compound & space group & case & functional & result \\
\hline
rhombohedral Lu$_2$Co$_{11}$Ni$_6$ & R$\bar{3}$m, #166 & double counting: fixed, kelvin: 600 & PBEsol+DMFT at 600 K with a fixed double counting & magnetic-ion contribution to the states at the poorer edge of the DMFT gap (0 if there is no gap or a wide band sets it) 0.0 %; DMFT average long-lived local moment per Co atom 0.8 μ_B \\
tetragonal W$_4$CrSi$_2$B & I4/mcm, #140 & - & DFT-r2SCAN & volume per atom 12.9 Å^3/atom \\
cubic ScTiGa$_2$ & Fm$\bar{3}$m, #225 & - & DFT-r2SCAN & maximum atomic magnetic moment μ$_{max}$ 1.09 μ_B; μ$_{0M}$ 0.00 T; magnitude of the spin polarisation P at the Fermi energy 0.0 %; energy of the lowest non-ferromagnetic order relative to the ferromagnetic state -29 meV per magnetic atom \\
GdLuSc2Al4 & Pmmm & - & DFT-r2SCAN & volume per atom 20.9 Å^3/atom \\
orthorhombic PrFeO$_3$ & Pnma, #62 & - & r²SCAN+U & G-modulus 85 GPa; Young's modulus 220 GPa \\
orthorhombic In$_4$Se$_3$ & Pnnm, #58 & - & r²SCAN+rVV10 & total magnetic moment per atom 0.00 Bohr magnetons per atom \\
ZrPCl & Pmmn & - & DFT-HSE06 & calculated energy band gap 0.70 eV \\
triclinic H$_3$IO$_2$ & P1, #1 & - & PBE+D3 & volume per atom 14.2 Å^3/atom \\
Ni6Sn2Si & P-62m & - & DFT-r2SCAN & G-modulus 45.8 GPa; Young's modulus 125 GPa \\
hexagonal NaBaAs & P$\bar{6}$2m, #189 & - & AFQMC on cohesion (with the RPA's size correction) & E$_{coh}$ (AFQMC) 2.99 eV atom⁻¹; ratio of the correlation contribution to the total cohesive energy 43 % \\
monoclinic Li$_2$FeO$_3$ & Cc, #9 & - & r²SCAN+U & ρ 3.90 g/cm³; formation energy with respect to competing phases 3 meV/atom \\
rhombohedral Ce$_2$Fe$_9$Al$_8$ & R$\bar{3}$m, #166 & - & DFT-PBE & maximum atomic magnetic moment μ$_{max}$ 2.25 μ_B; μ$_{0M}$ 0.65 T; magnitude of the spin polarisation P at the Fermi energy 60 % \\
hexagonal BeP$_2$O$_6$ & P6$_1$, #169 & - & DFT-HSE06 & calculated energy band gap 8.17 eV \\
YAu9 & C2/m & - & DFT-r2SCAN & heat of formation -0.28 eV atom⁻¹ \\
orthorhombic NbRhGe & Pnma, #62 & compare: elements & DFT-PBEsol & PBEsol equilibrium volume 15.14 Å^3/atom; E$_f$ (PBEsol) -0.676 eV atom⁻¹ \\
hexagonal Sr$_8$NiSn & P$\bar{6}$m2, #187 & - & DFT-r2SCAN & ρ 3.00 g/cm³; cohesive energy (E$_{coh}$) 2.33 eV atom⁻¹; electronic DOS g(E$_F$) 0.86 per eV per atom \\